2H-aluminum nitride, chromium atom occupying an aluminum lattice site (CrAl), charge 0, spin 3/2, about Cs symmetry, nucleus: Al with 4 N at 1.88 to 1.90 Å, 3.13 Å from the atom with the most spin, mean of 2 alike
functional: HSE06 hybrid DFT
remark: the isotropic part lacks core polarization
smallest-magnitude principal value of the ²⁷Al hyperfine tensor: 7.80 MHz
intermediate-magnitude principal value of the ²⁷Al hyperfine tensor: 8.10 MHz
largest-magnitude principal value of the ²⁷Al hyperfine tensor: 10.3 MHz

HfZrO₄ (HZO) (space group Pc, monoclinic), aluminum atom occupying a hafnium lattice site neighboring an aluminum atom occupying a hafnium lattice site (AlHf–AlHf), polar orthorhombic phase, Hf and Zr in alternate (001) planes, charge -1, spin 1/2, about C1 symmetry, nucleus: Al with 5 O at 1.86 to 2.21 Å, part of the defect, 2.75 Å from the atom with the most spin
functional: HSE06 hybrid DFT
remark: this charge is never the stable one; the isotropic part lacks core polarization
smallest-magnitude principal value of the ²⁷Al hyperfine tensor: -3.14 MHz
intermediate-magnitude principal value of the ²⁷Al hyperfine tensor: -4.83 MHz
largest-magnitude principal value of the ²⁷Al hyperfine tensor: -4.95 MHz